Simulation summary

tetragonal PtMnY (#129) by DFT-r2SCAN → maximum local magnetic moment 4.11 μ_B, volume magnetization μ0M 0.00 T, modulus of the electron spin polarization P(EF) 0.0 %, ferromagnetic stabilization energy relative to the lowest competing magnetic order -92 meV per magnetic atom
orthorhombic Tc2LaNaO6 (#26) by DFT-r2SCAN → maximum local magnetic moment 1.39 μ_B, volume magnetization μ0M 0.00 T, ferromagnetic stabilization energy relative to the lowest competing magnetic order -300 meV per magnetic atom
hexagonal Ni3CoGdB (#191) by DFT-r2SCAN → maximum local magnetic moment 7.16 μ_B, volume magnetization μ0M 0.00 T, modulus of the electron spin polarization P(EF) 0.0 %, ferromagnetic stabilization energy relative to the lowest competing magnetic order -50 meV per magnetic atom
monoclinic Cr2MnSe4 (#12) by DFT-r2SCAN → maximum local magnetic moment 4.30 μ_B, volume magnetization μ0M 0.00 T, ferromagnetic stabilization energy relative to the lowest competing magnetic order -8 meV per magnetic atom